{"compound": "wurtzite AlN with 50% Cr on the cation sublattice", "system": "stress-free, one quasi-random Al24Cr24N48 cell", "method": "r2SCAN+rVV10", "remark": "an electronic state is unsure", "density [g/cm³]": 4.186}
{"compound": "t-phase ZrO2 (space group P42/nmc)", "system": "clamped to the polar phase's (011) plane at +3% biaxial strain, in its own lowest orientation", "method": "r2SCAN+rVV10", "remark": "the tetragonal cell is distorted, and is tetragonal only on average", "density [g/cm³]": 5.845, "effective polar phonon frequency [cm-1]": 252}
{"compound": "Mg/Hf co-substituted wurtzite-type AlN with cation fractions x_Mg = 12.5% and x_Hf = 12.5% and the dopants fully segregated to every second cation plane normal to [0001]", "system": "stress-free, Al36Mg6Hf6N48 cell", "method": "r2SCAN+rVV10", "density [g/cm³]": 4.429, "effective polar phonon frequency (perpendicular to c) [cm-1]": 620, "effective polar phonon frequency (along c) [cm-1]": 560}
{"compound": "Al3Sc", "space_group": "Pm-3m, cubic", "system": "H atoms dispersed at random in the lattice interstices, 2.9 per 100 lattice sites, begun on the site that a learned potential chose", "method": "PBEsol", "remark": "the interstitials may not be on their most stable site", "density [g/cm³]": 3.08, "volume change from the perfect crystal with as many sites (uncertain by 0.5 points or more) [%]": 0.3}
{"compound": "monoclinic (P21/c) ZrO2 with Si on 6.25% of the cation sites", "system": "clamped to the polar phase's (111) plane at -1% biaxial strain, in its own lowest orientation, one quasi-random Zr30Si2O64 cell", "method": "r2SCAN+rVV10", "remark": "the monoclinic phase is strongly distorted", "density [g/cm³]": 5.630, "effective polar phonon frequency [cm-1]": 301}
{"compound": "P21/c HfO2 co-doped with 6.25% Al and 6.25% Sc on the cation sublattice, charge-compensated by vacancies on 3.12% of O sites", "system": "stress-free, one quasi-random Hf28Al2Sc2O62 cell", "method": "r2SCAN+rVV10", "density [g/cm³]": 9.386, "effective polar phonon frequency [cm-1]": 339}
{"compound": "solid Ir(C8H8)(C5H5) (C8H8 has SMILES C1=CC=CC=CC=C1)", "system": "molecular crystal, space group P21/c, 4 formula units per primitive cell, hypothetical packing copied from the Co analogue", "method": "rev-vdW-DF2", "density [g/cm³]": 2.393, "lattice constant along the unique axis [Å]": 7.647}
{"compound": "wurtzite GaN with Zn on 16.7% of the cation sites and Si on 16.7% of the cation sites", "system": "(0001) film at +2% biaxial strain, one quasi-random Ga32Zn8Si8N48 cell", "method": "r2SCAN+rVV10", "density [g/cm³]": 5.574, "effective polar phonon frequency (perpendicular to c) [cm-1]": 514, "effective polar phonon frequency (along c) [cm-1]": 518}
{"compound": "vacancy-compensated Sr-doped HfO2 (monoclinic, P21/c) with 3.12% Sr on cation sites and 1.56% vacancies on O sites", "system": "clamped to the polar phase's (111) plane at +2% biaxial strain, in its own lowest orientation, one quasi-random Hf31SrO63 cell", "method": "r2SCAN+rVV10", "density [g/cm³]": 10.295, "effective polar phonon frequency [cm-1]": 334}
{"compound": "vacancy-compensated Sc-doped ZrO2 (monoclinic, P21/c) with 12.5% Sc on cation sites and 3.12% vacancies on O sites", "system": "stress-free, one quasi-random Zr28Sc4O62 cell", "method": "r2SCAN+rVV10", "density [g/cm³]": 5.523, "effective polar phonon frequency [cm-1]": 350}
{"compound": "solid Hf(C12H20N)(C7H7) (C12H20N has SMILES CC(C)(C)c1ccc(C(C)(C)C)[n-]1, C7H7 has SMILES C1=CC=C[CH-]C=C1)", "system": "molecular crystal, space group P21/c, 4 formula units per primitive cell, hypothetical packing copied from the Zr analogue", "method": "rev-vdW-DF2", "density [g/cm³]": 1.746, "lattice constant along the unique axis [Å]": 29.567}
{"compound": "polar o-ZrO2 with 6.25% of the cations replaced by Ce", "system": "(111) film at -3% biaxial strain, one quasi-random Zr30Ce2O64 cell", "method": "r2SCAN+rVV10", "density [g/cm³]": 6.302, "effective polar phonon frequency [cm-1]": 306}
{"compound": "tetragonal Hf0.5Zr0.5O2 in P42/nmc with Si at 6.25% of the cation sites and uncompensated O vacancies at 3.12% of the O sites", "system": "stress-free, one quasi-random Hf15Zr15Si2O62 cell", "method": "r2SCAN+rVV10", "remark": "the tetragonal cell is distorted, and is tetragonal only on average", "density [g/cm³]": 7.987, "effective polar phonon frequency [cm-1]": 246}
{"compound": "polar orthorhombic (Pca21) Hf0.5Zr0.5O2 with Sc on 18.8% of the cation sites and compensating vacancies on 4.69% of the O sites", "system": "stress-free, one quasi-random Hf13Zr13Sc6O61 cell", "method": "r2SCAN+rVV10", "remark": "the polar phase is strongly distorted; a more distorted form of the stress-free polar phase is lower", "density [g/cm³]": 7.428, "effective polar phonon frequency [cm-1]": 260}
{"compound": "vacancy-compensated Mg-doped HfO2 (monoclinic, P21/c) with 6.25% Mg on cation sites and 3.12% vacancies on O sites", "system": "clamped to the polar phase's (001) plane at 0% biaxial strain, in its own lowest orientation, one quasi-random Hf30Mg2O62 cell", "method": "r2SCAN+rVV10", "density [g/cm³]": 9.764, "effective polar phonon frequency [cm-1]": 348}
{"compound": "wurtzite ZnO with 16.7% Sr on the cation sublattice", "system": "stress-free, one quasi-random Zn40Sr8O48 cell", "method": "r2SCAN+rVV10", "density [g/cm³]": 5.516, "effective polar phonon frequency (perpendicular to c) [cm-1]": 368, "effective polar phonon frequency (along c) [cm-1]": 338}
{"compound": "polar orthorhombic ZrO2 (space group 29) with cation-site Ga at 6.25% and compensating O vacancies on 1.56% of the O sublattice", "system": "(111) film at 0% biaxial strain, one quasi-random Zr30Ga2O63 cell", "method": "r2SCAN+rVV10", "density [g/cm³]": 5.981, "effective polar phonon frequency [cm-1]": 280}
{"compound": "solid Ta(tBu-amd)2(NtBu)Br", "system": "molecular crystal, space group P21/c, 4 formula units per primitive cell, an ordered model of a disordered crystal", "method": "rev-vdW-DF2", "density [g/cm³]": 1.542, "lattice constant along the unique axis [Å]": 16.305}
{"compound": "wurtzite AlN with Ca on 8.33% of the cation sites and Hf on 8.33% of the cation sites", "system": "(0001) film at +3% biaxial strain, one quasi-random Al40Ca4Hf4N48 cell", "method": "r2SCAN+rVV10", "density [g/cm³]": 3.925, "effective polar phonon frequency (perpendicular to c) [cm-1]": 575, "effective polar phonon frequency (along c) [cm-1]": 503}
{"compound": "vacancy-compensated Gd-doped HfO2 (monoclinic, P21/c) with 6.25% Gd on cation sites and 1.56% vacancies on O sites", "system": "clamped to the polar phase's (111) plane at +1% biaxial strain, in its own lowest orientation, one quasi-random Hf30Gd2O63 cell", "method": "r2SCAN+rVV10", "remark": "the monoclinic phase is strongly distorted", "density [g/cm³]": 9.720, "effective polar phonon frequency [cm-1]": 241}
{"compound": "vacancy-compensated Sc-doped Hf0.25Zr0.75O2 (monoclinic, P21/c) with 6.25% Sc on cation sites and 1.56% vacancies on O sites", "system": "stress-free, one quasi-random Zr23Hf7Sc2O63 cell", "method": "r2SCAN+rVV10", "density [g/cm³]": 6.624, "effective polar phonon frequency [cm-1]": 349}
{"compound": "solid Ti(C6H7N2)2(NMe2)2 (C6H7N2 has SMILES CN=c1cccc[n-]1)", "system": "molecular crystal, space group Fdd2, 2 formula units per primitive cell", "method": "rev-vdW-DF2", "density [g/cm³]": 1.298, "shortest lattice constant [Å]": 8.510, "middle lattice constant [Å]": 13.502, "longest lattice constant [Å]": 31.193}
{"compound": "tetragonal (P42/nmc) HfO2 doped with 6.25 at.% Si (cation basis)", "system": "clamped to the polar phase's (001) plane at -3% biaxial strain, in its own lowest orientation, one quasi-random Hf30Si2O64 cell", "method": "r2SCAN+rVV10", "remark": "the tetragonal cell is distorted, and is tetragonal only on average", "density [g/cm³]": 10.286, "effective polar phonon frequency [cm-1]": 263}
{"compound": "Ti", "space_group": "P63/mmc", "system": "randomly placed interstitial N atoms, 12.0 per 100 lattice sites", "method": "PBEsol", "density [g/cm³]": 4.78, "volume change from the perfect crystal with as many sites (uncertain by 0.5 points or more) [%]": 3.0}
{"compound": "titanium-doped HfO2, monoclinic P21/c polymorph, 12.5% cation-site doping", "system": "clamped to the polar phase's (111) plane at 0% biaxial strain, in its own lowest orientation, one quasi-random Hf28Ti4O64 cell", "method": "r2SCAN+rVV10", "remark": "the monoclinic phase is strongly distorted", "density [g/cm³]": 9.401, "effective polar phonon frequency [cm-1]": 269}
{"compound": "tetragonal (P42/nmc) HfO2 doped with 6.25 at.% Ti (cation basis)", "system": "clamped to the polar phase's (111) plane at +3% biaxial strain, in its own lowest orientation, one quasi-random Hf30Ti2O64 cell", "method": "r2SCAN+rVV10", "remark": "the tetragonal cell is distorted, and is tetragonal only on average", "density [g/cm³]": 10.005, "effective polar phonon frequency [cm-1]": 228}
{"compound": "amorphous SiOₓ with x = 1.5", "method": "r2SCAN+rVV10", "remark": "the glass is a bond-switching model", "density [g/cm³]": 2.22}
{"compound": "vacancy-compensated Ca-doped HfO2 (monoclinic, P21/c) with 3.12% Ca on cation sites and 1.56% vacancies on O sites", "system": "clamped to the polar phase's (111) plane at -1% biaxial strain, in its own lowest orientation, one quasi-random Hf31CaO63 cell", "method": "r2SCAN+rVV10", "remark": "the monoclinic phase is strongly distorted", "density [g/cm³]": 9.866, "effective polar phonon frequency [cm-1]": 294}
{"compound": "phosphorus-substituted AlN in the wurtzite structure at an anion-site concentration of 2.08%", "system": "stress-free, Al48PN47 cell", "method": "r2SCAN+rVV10", "density [g/cm³]": 3.259, "effective polar phonon frequency (perpendicular to c) [cm-1]": 670, "effective polar phonon frequency (along c) [cm-1]": 612}
{"compound": "arsenic-substituted GaN in the wurtzite structure at an anion-site concentration of 8.33%", "system": "stress-free, Ga48N44As4 cell", "method": "r2SCAN+rVV10", "density [g/cm³]": 6.135, "effective polar phonon frequency (perpendicular to c) [cm-1]": 528, "effective polar phonon frequency (along c) [cm-1]": 494}
{"compound": "wurtzite GaN with 33.3% Gd on the cation sublattice", "system": "(0001) film at -1% biaxial strain, one quasi-random Ga32Gd16N48 cell", "method": "r2SCAN+rVV10", "density [g/cm³]": 7.046, "effective polar phonon frequency (perpendicular to c) [cm-1]": 475, "effective polar phonon frequency (along c) [cm-1]": 416}
{"compound": "solid Ga(NMe3)H3", "system": "molecular crystal, space group R3", "method": "rev-vdW-DF2", "density [g/cm³]": 1.394, "lattice constant a [Å]": 9.097, "lattice constant c [Å]": 6.575, "lowest optical phonon wavenumber at Γ [cm-1]": 67}